Simulation summary

r2SCAN+U predicts that LiNiAsO₄ [Cmcm] (element: Li) has a calculated band gap with all the Li removed of 0.00 eV.